DFT results

Task: estimate the DFT (PBEsol) result for Na3F2Cl in C2/c, no. 15.
Answer: volume 16 Å³ per atom